r²SCAN+rVV10 predicts that La3AuN (lanthanum gold nitride) [P4/mbm] has a reflectance at a wavelength of 450 nm of 43 %, a reflectance at a wavelength of 550 nm of 51 %, a reflectance at a wavelength of 633 nm of 54 % and a reflectance at a wavelength of 650 nm of 54 %.